Compound & Space group & Case & Theory & E(0/+) - E$_{VBM}$ [eV] & E$_{CBM}$ - E(0/+) [eV] & E(−/0) - E$_{VBM}$ [eV] & E$_{CBM}$ - E(−/0) [eV] \\
\hline
tetragonal AuCl & I4$_{1}$/amd & $\mathrm{V_{Cl}}$ & r²SCAN+rVV10 with HSE06 band edges & 0.15 & 2.00 & 0.98 & 1.17 \\